We ran HISS on Ti on Mg's site in MgO (space group Fm-3m) (net spin 0 μB at charge +2 and 1 μB at charge +1) and found that its mass-weighted displacement ΔQ between the charge states (+2/+1) is 1.17 amu^½ Å and its largest displacement of an atom between the charge states (+2/+1) is 0.12 Å.
When the vacancy-hydrogen pair (V(O)–H(i)) in monoclinic HfO2 (space group P21/c) (on the O site with 3 Hf neighbours at a mean 2.08 Å, net spin 0 μB at charge +3 and 1 μB at charge +2) is calculated with DD-r2SCAN (remark: one charge is never the lowest (negative U); the pair isn't bound at some charges), the mass-weighted displacement ΔQ between the charge states (+3/+2) is 3.67 amu^½ Å and the largest displacement of an atom between the charge states (+3/+2) is 0.23 Å.
We ran DD-r2SCAN on tin-site vanadium in cassiterite (SnO2) (net spin 0 μB at charge +1 and 1 μB at charge 0) and found that its mass-weighted displacement ΔQ between the charge states (+1/0) is 2.81 amu^½ Å and its largest displacement of an atom between the charge states (+1/0) is 0.15 Å.
We ran HISS on the selenium-vacancy pair (SeAs–VAs) in ZB GaAs (net spin 1 μB at charge +1 and 0 μB at charge 0) (remark: one charge is never the lowest (negative U)) and found that its mass-weighted displacement ΔQ between the charge states (+1/0) is 10.37 amu^½ Å and its largest displacement of an atom between the charge states (+1/0) is 0.88 Å.
When the tungsten-zinc pair (WIn–ZnGa) in monoclinic indium gallium zinc oxide (InGaZnO4) (space group P2/m) (with its cations ordered, on the In site with 6 O neighbours at a mean 2.19 Å, net spin 1 μB at charge +1 and 2 μB at charge 0, in a metastable form at charge +1) is calculated with HSE06, the mass-weighted displacement ΔQ between the charge states (+1/0) is 1.88 amu^½ Å and the largest displacement of an atom between the charge states (+1/0) is 0.13 Å.
When a missing O atom near the interface of noncrystalline SiO2 with the β-Ga2O3(-201) surface (1.0 Å into the β-Ga2O3 from interface 1, at a site bonded to 3 Ga + 1 Si) is calculated with HSE06 (remark: one site in one model; not converged with the cell's size; this method missed its lab check; includes rebonding), the mass-weighted displacement ΔQ between the charge states (+2/0) is 12.0 amu^½ Å.
We ran HISS on F on O's site in rutile TiO2 (space group P42/mnm) (net spin 0 μB at charge +1 and 1 μB at charge 0) (remark: depends on the cell's size) and found that its mass-weighted displacement ΔQ between the charge states (+1/0) is 1.91 amu^½ Å and its largest displacement of an atom between the charge states (+1/0) is 0.13 Å.
When an As vacancy in the interfacial region of pseudomorphic In0.5Al0.5As on In0.5Ga0.5As(001) (0.7 Å into the In0.5Ga0.5As from interface 1, at a site bonded to 1 Al + 1 Ga + 2 In) is calculated with HSE06 (remark: one site in one model; one charge is only metastable; this method missed its lab check; includes rebonding), the mass-weighted displacement ΔQ between the charge states (+1/-1) is 12.0 amu^½ Å.
We ran HISS on the aluminum-aluminum pair (AlSi–AlSi) in 4H-SiC (on the hexagonal site of Si and the hexagonal site of Si, net spin 1 μB at charge -1 and 0 μB at charge -2) (remark: the pair isn't bound at some charges) and found that its mass-weighted displacement ΔQ between the charge states (-1/-2) is 0.90 amu^½ Å and its largest displacement of an atom between the charge states (-1/-2) is 0.08 Å.
We ran DD-r2SCAN on the hafnium-vacancy pair (HfGa–VGa) in β-Ga2O3 (space group C2/m) (on the Ga site with 4 O neighbours at a mean 1.84 Å and the Ga site with 4 O neighbours at a mean 1.84 Å, net spin 1 μB at charge -1 and 0 μB at charge -2, in a metastable form at charge -2) (remark: it has rearranged away from the named sites; one charge is never the lowest (negative U)) and found that its mass-weighted displacement ΔQ between the charge states (-1/-2) is 2.67 amu^½ Å and its largest displacement of an atom between the charge states (-1/-2) is 0.18 Å.
We ran HISS on zinc-site iridium (IrZn) in wurtzite ZnO (space group P63mc) (net spin 1 μB at charge +2 and 2 μB at charge +1) and found that its mass-weighted displacement ΔQ between the charge states (+2/+1) is 2.95 amu^½ Å and its largest displacement of an atom between the charge states (+2/+1) is 0.23 Å.
We ran r2SCAN on the aluminum-iron pair (AlGa–FeGa) in wurtzite GaN (space group P63mc) (net spin 5 μB at charge 0 and 4 μB at charge -1) (remark: one charge would lose its carrier to a band) and found that its mass-weighted displacement ΔQ between the charge states (0/-1) is 0.87 amu^½ Å and its largest displacement of an atom between the charge states (0/-1) is 0.08 Å.
When the arsenic-carbon pair (AsSi–CO) in α-quartz SiO2 (space group P3221) (net spin 0 μB at charge +1 and 1 μB at charge 0) is calculated with HISS (remark: it has rearranged away from the named sites; the same atoms are lower as another defect), the mass-weighted displacement ΔQ between the charge states (+1/0) is 2.57 amu^½ Å and the largest displacement of an atom between the charge states (+1/0) is 0.29 Å.
When W on Al's site in α-Al2O3 (space group R-3c) (net spin 1 μB at charge +2 and 2 μB at charge +1) is calculated with r2SCAN (remark: a lower state was found), the mass-weighted displacement ΔQ between the charge states (+2/+1) is 1.16 amu^½ Å and the largest displacement of an atom between the charge states (+2/+1) is 0.13 Å.
When an O vacancy near the interface of Al2O3 on In-terminated InAs(001) (1.8 Å into the amorphous Al2O3 from interface 2, the lower cation-terminated (001) face of InAs against Al2O3, at a site bonded to 3 Al) is calculated with HSE06 (remark: one site in one model; one charge is only metastable; the defect moves or rebonds away from this site; not converged with the cell's size; a lower structure may be missing; this method missed its lab check; includes rebonding), the mass-weighted displacement ΔQ between the charge states (+2/0) is 19.6 amu^½ Å.
We ran HSE06+D3(BJ) on interstitial H near the interface of amorphous Al2O3 on SnO(001) (0.0 Å into the SnO from interface 1, bonded to 1 O at charge +1, bonded to 1 Sn at charge -1) (remark: one site in one model; one charge is only metastable; includes a wider rearrangement of the stack; this method missed its lab check; includes rebonding) and found that its mass-weighted displacement ΔQ between the charge states (+1/-1) is 14.6 amu^½ Å.
We ran DD-r2SCAN on the scandium-vacancy pair (ScHf–VO) in ordered Hf0.5Zr0.5O2 (space group Pc) (on the O site with 2 Hf + 1 Zr neighbours at a mean 2.11 Å, net spin 1 μB at charge 0 and 0 μB at charge -1, in a metastable form at charge -1) and found that its mass-weighted displacement ΔQ between the charge states (0/-1) is 2.33 amu^½ Å and its largest displacement of an atom between the charge states (0/-1) is 0.12 Å.
When substitutional lithium (LiC) in cubic diamond (C) (net spin 2 μB at charge +1 and 3 μB at charge 0) is calculated with DD-r2SCAN (remark: the spin is unsure), the mass-weighted displacement ΔQ between the charge states (+1/0) is 1.12 amu^½ Å and the largest displacement of an atom between the charge states (+1/0) is 0.40 Å.
We ran HSE06 on interstitial H near the interface of SiO2 on Si(001) (0.6 Å into the amorphous SiO2 from interface 1, bonded to 2 Si at charge +1, bonded to 1 Si at charge -1) (remark: one site in one model; its depth differs with its charge; this method missed its lab check; includes rebonding) and found that its mass-weighted displacement ΔQ between the charge states (+1/-1) is 6.9 amu^½ Å.
We ran DD-r2SCAN on germanium-site mercury (HgGe) in argutite (GeO2) (net spin 2 μB at charge 0 and 1 μB at charge -1) and found that its mass-weighted displacement ΔQ between the charge states (0/-1) is 1.06 amu^½ Å and its largest displacement of an atom between the charge states (0/-1) is 0.10 Å.
We ran r2SCAN on boron-site manganese (MnB) in cubic BN (space group F-43m) (net spin 1 μB at charge +1 and 2 μB at charge 0, in a metastable form at charge 0) (remark: a lower electronic state was found) and found that its mass-weighted displacement ΔQ between the charge states (+1/0) is 1.35 amu^½ Å and its largest displacement of an atom between the charge states (+1/0) is 0.14 Å.
We ran HSE06 on substitutional W on an In site near the amorphous HfO2/amorphous In3GaZn2O8 interface (0.7 Å into the amorphous In3GaZn2O8 from interface 2, at a site bonded to 6 O) (remark: one site in one model; one charge is only metastable; the glass itself may hold the carrier; not converged with the cell's size; includes rebonding) and found that its mass-weighted displacement ΔQ between the charge states (+2/+1) is 23.0 amu^½ Å.
When As on Zr's site in monoclinic ZrO2 (space group P21/c) (net spin 1 μB at charge -2 and 0 μB at charge -3) is calculated with HISS (remark: one charge is never the lowest (negative U); the same atoms are lower as another defect), the mass-weighted displacement ΔQ between the charge states (-2/-3) is 3.26 amu^½ Å and the largest displacement of an atom between the charge states (-2/-3) is 0.24 Å.
We ran HISS on oxygen-site carbon (CO) in A-type La2O3 (net spin 1 μB at charge +3 and 2 μB at charge +2, in a metastable form at charge +3) (remark: one charge is never the lowest (negative U)) and found that its mass-weighted displacement ΔQ between the charge states (+3/+2) is 3.20 amu^½ Å and its largest displacement of an atom between the charge states (+3/+2) is 0.15 Å.